Calculated properties

* pristine α-Al2O3(0001), surface Al atom (bonded to 3 O, and to C of the adsorbate; 0.5 Å above the adsorbate-free surface's top heavy atom) beside reacted ZnEt2 (split into C2H5Zn (on O) and C2H5 (on Al)), coverage 0.73 per nm²: HSE06 ΔSCF on r2SCAN+rVV10 geometries (remark: its lab check passed, but had no case like this; other products may be lower) Al 2p3/2 binding energy shift relative to the substrate peak -1.38 eV
* clean AlN(10-10), surface Al atom (bonded to 4 N, and to In of the adsorbate; 1.0 Å below the adsorbate-free surface's top heavy atom) beside intact adsorbed InMe3, coverage 1.08 per nm²: r2SCAN ΔSCF on r2SCAN+rVV10 geometries (remark: its lab check passed, but had no case like this; partly dissociated, with a bond stretched by over 18%; at best metastable, as a reacted form is lower) Al 2p3/2 binding energy shift relative to the substrate peak 0.08 eV, initial-state component of the Al 2p3/2 binding energy shift with respect to the substrate line 0.09 eV, Al 2p3/2 XPS shift due to final-state effects, measured from the substrate's own peak -0.01 eV
* clean RuAl(110), Al atom (bonded to 2 C and Cl, and to 2 Ru and Al of the surface) of intact adsorbed AlMe2Cl, coverage 1.00 per nm²: r2SCAN ΔSCF on r2SCAN+rVV10 geometries (remark: not checked against measurements; at best metastable, as a reacted form is lower) Al 2p3/2 core-level shift (CLS) referenced to Al coordinated by 2 C and Cl in the free AlMe2Cl molecule, aligned to the vacuum level by adding the adsorbate-free surface's work function -2.77 eV, initial-state part of the Al 2p3/2 shift (relative to Al bonded to 2 C and Cl in gaseous AlMe2Cl, after adding the adsorbate-free surface's work function) 0.04 eV, final-state (screening) part of the Al 2p3/2 shift (relative to Al bonded to 2 C and Cl in gaseous AlMe2Cl, after adding the adsorbate-free surface's work function) -2.81 eV
* clean NiAl(110), surface Al atom (bonded to 6 Ni and 3 Al, and to O of the adsorbate; 0.2 Å above the adsorbate-free surface's top heavy atom; one of 2 alike) beside intact adsorbed Si(OEt)4, coverage 1.08 per nm²: r2SCAN ΔSCF on r2SCAN+rVV10 geometries (remark: its lab check passed, but had no case like this; partly dissociated, with a bond stretched by over 18%) Al 2p3/2 binding energy shift relative to the substrate peak 0.36 eV, initial-state component of the Al 2p3/2 binding energy shift with respect to the substrate line 0.34 eV, Al 2p3/2 XPS shift due to final-state effects, measured from the substrate's own peak 0.02 eV
* α-cristobalite SiO2(101) surface with 4.9 single silanol groups per nm², Al atom (in CH4AlO; bonded to O and C, and to 2 O of the surface) of the adsorbed product of the step O-AlMe2* + H2O → O-AlMe(OH)* + CH4 (earlier: AlMe3 monomer binds at O-H and loses Me as CH4), coverage 0.61 per nm²: r2SCAN ΔSCF on r2SCAN+rVV10 geometries (remark: not checked against measurements; the product may have lower forms) Al 2p3/2 BE shift from Al bound to 3 C in gas-phase TMA 0.32 eV, initial-state part of the Al 2p3/2 shift (relative to Al bonded to 3 C in gaseous AlMe3) 0.78 eV, final-state (screening) part of the Al 2p3/2 shift (relative to Al bonded to 3 C in gaseous AlMe3) -0.46 eV
* bare Ru(0001), Al atom (in C4H10AlO; bonded to O and C, and to 2 Ru of the surface) of reacted AlMe2(OiPr) (split into C4H10AlO (on Ru) and CH3 (on Ru)), coverage 0.99 per nm²: RPBE ΔSCF on r2SCAN+rVV10 geometries (remark: not checked against measurements; other products may be lower) core-level Al 2p3/2 binding-energy shift (relative to Al bonded to O and 2 C in gaseous AlMe2(OiPr), after adding the adsorbate-free surface's work function) -1.92 eV